{"compound": "ordered MgSiP₀.₅Sb₀.₅As", "space_group": "C2, #5", "method": "MACE-MPA-0 (machine-learned potential)", "average volume per atom [Å³/atom]": 25}
{"compound": "Ta3NbN4", "space_group": "Pmm2", "method": "DFT-r2SCAN", "average volume per atom [Å³/atom]": 11}
{"compound": "ordered RbNaS₀.₅Te₀.₅", "space_group": "P4mm, #99", "method": "DD-RSH-CAM", "calculated bandgap [eV]": 3.6}
{"compound": "Au3Pd2", "space_group": "Immm", "method": "EAM (force field)", "incompressibility [GPa]": 175}
{"compound": "AsTe₂", "space_group": "C2/m, #12", "method": "BEEF-vdW", "average volume per atom [Å³/atom]": 31}
{"compound": "CsMgAgS₂", "space_group": "Cmme, #67", "system": "-1.5% biaxial strain parallel to (010)", "method": "HISS+SOC", "average volume per atom [Å³/atom]": 27}
{"compound": "ordered Cd₀.₄Zn₀.₆S₀.₄Te₀.₆", "space_group": "R3m, #160", "method": "PET-MAD-S 1.6 (machine-learned potential)", "average volume per atom [Å³/atom]": 27}
{"compound": "IrRh₂Zn", "space_group": "I4/mmm, #139", "method": "TM", "electronic density of states near the Fermi level (within about 0.2 eV) [states/eV per atom]": 0.713, "Fermi-surface average of vF [10⁵ m/s]": 3.662}
{"compound": "SnGe₄C", "space_group": "I4̄m2, #119", "system": "P = 2 GPa", "method": "DFT-HSE06", "remark": "without LO-TO splitting", "top zone-centre optical mode [cm^-1]": 528}
{"compound": "BiY₃Se₆", "space_group": "Pm, #6", "method": "rVV10", "average volume per atom [Å³/atom]": 29}
{"compound": "ordered Sr₀.₅Ca₀.₅O", "space_group": "P4̄m2, #115", "method": "MACE-MPA-0 (machine-learned potential)", "excess enthalpy over a mechanical mixture of F4̄3m CaO and F4̄3m SrO [meV per atom]": 13.20}
{"compound": "GaSb₂O₄Br", "space_group": "P4/mmm, #123", "method": "DFT-PBEsol", "refractive index n (λ = 193 nm)": 1.408, "extinction coefficient at 193 nm": 1.883, "long-wavelength refractive index n∞ averaged over polarisation directions": 2.619}
{"compound": "La₂InSi", "space_group": "P4/mmm, #123", "method": "DFT-HSE06", "calculated bandgap [eV]": 0.0}
{"compound": "Zr₃C₂N", "space_group": "I4/mmm, #139", "method": "DFT-r2SCAN", "average volume per atom [Å³/atom]": 13}
{"compound": "NbO-type tungsten mononitride", "method": "optPBE-vdW", "electronic density of states near the Fermi level (within about 0.2 eV) [states/eV per atom]": 0.290}
{"compound": "PbSi3Ge4", "space_group": "R3m", "method": "DFT-PBEsol", "incompressibility [GPa]": 64}